When a C atom (bonded to 3 H and C; one of 2 alike) of intact adsorbed Ru(EtCp)2 on hydroxylated monoclinic ZrO₂(1̄11) surface (4.5 bridging OH/nm²) (coverage 0.75 per nm²) is calculated with r²SCAN+rVV10, the bond length C-H is 1.09 Å, the bond length C-C is 1.52 Å and the height above the adsorbate-free surface's top heavy atom is 4.1 Å.
We ran r²SCAN+rVV10 on a C atom (in a molecule with no bond to the surface; bonded to H, 2 C and Hf; one of 5 alike) of intact adsorbed HfCp(NMe2)3 on α-cristobalite SiO₂(101) with OSiMe3 and OH coverages of 2.4 and 2.4 nm⁻² (coverage 0.61 per nm²) (remark: one of several forms of this termination) and found that its bond length C-H is 1.08 Å, its shortest bond length C-C is 1.41 Å, its longest bond length C-C is 1.42 Å, its bond length C-Hf is 2.51 Å and its height above the adsorbate-free surface's top heavy atom is 1.7 Å.
We ran r²SCAN+rVV10 on a C atom (in C8H20N2OTa; bonded to 2 H, N and C; C-N 1.47 Å, C-C 1.52 Å) of the adsorbed product of the step O-Ta(NtBu)(NEt2)2* + H2O → O-Ta(NtBu)(NEt2)(OH)* + HNEt2 (earlier: Ta(NtBu)(NEt2)3 binds at O-H and loses NEt2 as HNEt2) on amorphous Ta₂O₅ surface with OH at an areal density of 4.7 nm⁻² (coverage 0.79 per nm²) (remark: one small patch, and a learned potential made the glass; the surface is metastable, as it has a lower form; the product may have lower forms) and found that its bond length C-H is 1.10 Å and its height above the adsorbate-free surface's top heavy atom is 1.3 Å.
When a C atom (bonded to H, 2 C and Pt) of intact adsorbed Pt(MeCp)Me3 on Rh(111) (clean surface) (coverage 1.01 per nm²) is calculated with r²SCAN+rVV10 (remark: partly dissociated, with a bond stretched by over 18%), the bond length C-H is 1.10 Å, the shortest bond length C-C is 1.50 Å, the longest bond length C-C is 1.52 Å, the bond length C-Pt is 2.20 Å and the height above the adsorbate-free surface's top heavy atom is 2.6 Å.
We ran r²SCAN+rVV10 on a C atom (in C4H10AlO; bonded to 3 H and C; one of 2 alike) of the adsorbed product of the step N-H* + AlMe2(OiPr) → N-AlMe(OiPr)* + CH4 on NH-terminated TiN(111) (1 ML of NH on the sites of the next N layer) (coverage 1.08 per nm²) (remark: an idealized termination; the product may have lower forms) and found that its bond length C-H is 1.09 Å, its bond length C-C is 1.52 Å and its height above the adsorbate-free surface's top heavy atom is 3.9 Å.
We ran r²SCAN+rVV10 on a C atom (bonded to 3 H and C; one of 2 alike) of intact adsorbed Ru(EtCp)2 on adsorbate-free Ge(100) with buckled Ge-Ge dimers in a p(2×2) arrangement (coverage 0.78 per nm²) (remark: partly dissociated, with a bond stretched by over 18%) and found that its bond length C-H is 1.09 Å, its bond length C-C is 1.52 Å and its height above the adsorbate-free surface's top heavy atom is 2.7 Å.
We ran r²SCAN+rVV10 on a C atom (in a molecule with no bond to the surface; bonded to H, 2 C and Ru; one of 10 alike) of intact adsorbed RuCp2 on hydroxylated α-Al₂O₃(0001) (15.3 bridging OH/nm²) (coverage 0.73 per nm²) and found that its bond length C-H is 1.08 Å, its bond length C-C is 1.43 Å, its bond length C-Ru is 2.18 Å and its height above the adsorbate-free surface's top heavy atom is 4.2 Å.
When a C atom (bonded to H and 2 C, and to 2 W of the surface; one of 3 alike) of intact adsorbed HfCp(NMe2)3 on W(110) (clean surface) (coverage 0.88 per nm²) is calculated with r²SCAN+rVV10 (remark: partly dissociated, with a bond stretched by over 18%), the bond length C-H is 1.09 Å, the shortest bond length C-C is 1.49 Å, the longest bond length C-C is 1.51 Å, the shortest bond length C-W (to the surface) is 2.34 Å, the longest bond length C-W (to the surface) is 2.47 Å and the height above the adsorbate-free surface's top heavy atom is 2.0 Å.
We ran r²SCAN+rVV10 on a C atom (in C4H10Ga; bonded to 3 H and C; one of 2 alike) of reacted GaEt3 (split into C4H10Ga (on Ge) and C2H5 (on Si)) on bare Si0.5Ge0.5(100), with buckled dimers (p(2×2)) (coverage 0.82 per nm²) (remark: one random arrangement of the alloy; other products may be lower) and found that its bond length C-H is 1.09 Å, its bond length C-C is 1.53 Å and its height above the adsorbate-free surface's top heavy atom is 1.9 Å.
When a C atom (bonded to 2 H, C and Si) of intact adsorbed (3-aminopropyl)triethoxysilane on Cu(111) (clean surface) (coverage 0.67 per nm²) is calculated with r²SCAN+rVV10, the bond length C-H is 1.10 Å, the bond length C-C is 1.53 Å, the bond length C-Si is 1.85 Å and the height above the adsorbate-free surface's top heavy atom is 3.6 Å.
We ran r²SCAN+rVV10 on a C atom (in a molecule with no bond to the surface; bonded to 3 H and C) of intact adsorbed BuOH on NH₂/NH-terminated β-Si₃N₄(0001) with 6.0 NH₂ nm⁻² and 6.0 NH nm⁻² (coverage 0.67 per nm²) and found that its bond length C-H is 1.09 Å, its bond length C-C is 1.52 Å and its height above the adsorbate-free surface's top heavy atom is 2.6 Å.
We ran r²SCAN+rVV10 on a C atom (bonded to H and 2 C; one of 5 alike) of intact adsorbed aniline on hydroxylated monoclinic HfO2(001), with 7.6 bridging OH per nm² (coverage 0.95 per nm²) and found that its bond length C-H is 1.08 Å, its bond length C-C is 1.39 Å and its height above the adsorbate-free surface's top heavy atom is 2.7 Å.